r2SCAN + spin-orbit coupling predicts that defect chalcopyrite mercury gallium telluride [#82] (remark: The undoped crystal's own electrons and holes change the coefficient by 10 μV/K or more up to 10¹⁸ per cm³ at 900 K, and the second set's often at heavier doping and lower temperature too. Those values hang on the gap, and on giving electrons and holes the same relaxation time. r2SCAN usually makes a gap too narrow. HSE06 gives these bands a gap of 1.25 eV) has a undoped Seebeck coefficient with scattering by density of states (600 K) of -264 μV/K and a undoped Seebeck coefficient with scattering by density of states (900 K) of -278 μV/K.